Ge dangling bond (backed by two Si and one Ge) with N in place of the Ge near the interface of SiO2 on relaxed Si0.25Ge0.75(001), 0.9 Å from interface 1 on the Si<sub>0.25</sub>Ge<sub>0.75</sub> side; hybrid DFT (HSE06) (remark: one site in one model; shallow levels aren't counted); stable charge across the gap of Si0.25Ge0.75: 0.00 e